At the PBEsol on r2SCAN+rVV10 geometries level, a free-standing (111) slab of monoclinic (P21/c) ZrO2 with 6 cation layers (without passivation, 1 Ge_Zr per 49 Å² cell, dopants in the slab's central layers) (remark: not checked against measurements) shows a solution energy (rutile GeO2 consumed, monoclinic ZrO2 formed) of 1.035 eV per Ge and an absolute change in vacuum-level offset upon doping of 0.19 eV.